We ran r2SCAN+SOC on the Sr2ZnPBi(010) surface in P21/m (slab thickness = 6.7 Å) and found that its electron affinity is 2.89 eV.

We ran HSEsol on Sr3ZnN in R-3m and found that its density of states within about 0.4 eV of the Fermi level is 0.568 states/eV per atom.

We ran rVV10 on the LaRh2P2(100) surface in P4/nmm (slab thickness = 12.5 Å) (remark: doubtful: it includes the strain energy of another functional's geometry) and found that its surface energy is 1.11 J/m2.

When ScCuSnS3 in P21/m is calculated with TM, the theoretical widest gap near the Fermi level is 0.880 eV and the theoretical gap between filled and empty levels is 0.880 eV.

We ran DFT (PBEsol) on the FePt5(10-10) surface in P-62m (slab thickness = 4.1 Å) and found that its work function is 5.31 eV.

When the neutral v_{Ni} defect in CaPdNi2 in R-3m (relative to the pure elements, supercell of 36 atoms) is calculated with r2SCAN meta-GGA, the formation energy is 1.10 eV.

We ran HSE06 hybrid DFT on the Ge_{Ga} defect in Zr6FeGa2 in P-62m (1 out of 6) and found that its density of states within about 0.4 eV of the Fermi level is 0.783 states/eV per atom.

When RbLiPbCl6 in P312 is calculated with PET-MAD-S 1.6 (machine-learned potential), the elastic constant C44 is 7.31 GPa, the Poisson's ratio (Hill average) is 0.281, the longitudinal speed of sound in a polycrystal is 2.764 km/s, the transverse speed of sound in a polycrystal is 1.524 km/s and the elastic Debye temperature is 160.5 K.

We ran MACE-MPA-0 (machine-learned potential) on the neutral Mn_{Ge} defect in a sheet of Mn2GeI6 (relative to the pure elements, supercell of 36 atoms) (remark: not the ground state) and found that its formation energy is -0.40 eV.

When the neutral v_{As} defect (next to 3 Al and 1 Ga) in In2GaAlAs4 in R3m (cell size N_atoms = 32) is calculated with LAK, the theoretical gap between filled and empty levels is 0.000 eV.

We ran GFN1-xTB (tight binding) on the neutral I_{i} defect in AgCu2I4 in P-42m (cell size N_atoms = 28) and found that its density of states within about 0.4 eV of the Fermi level is 1.341 states/eV per atom.

When a sheet of NbMo2Se4Te2 is calculated with r2SCAN meta-GGA, the lattice constant a is 3.359 Å, the lattice constant b is 17.96 Å and the height between the outermost atoms is 3.849 Å.

We ran r2SCAN+rVV10 on Fe substituting for Mn in SrMnP in P4/nmm (1 in 8) (remark: doubtful: the cells may be in different spin or electronic states, so their differences needn't come from the stated change) and found that its substitution energy is 0.11 eV.

When the neutral v_{Cl} defect in Ca2NCl in P63/mmc (cell size N_atoms = 32) is calculated with r2SCAN+D4, the net spin moment of the cell is 1 μB and the largest spin moment on one atom is 0.017 μB.

When Co2Pt3Ni in P4/mmm is calculated with SevenNet-l3i5 (machine-learned potential), the bulk modulus is 226 GPa.

When an atomically thin sheet of BiSbSeTe2 is calculated with HSE12s, the theoretical widest gap near the Fermi level is 1.142 eV and the theoretical gap between filled and empty levels is 1.142 eV.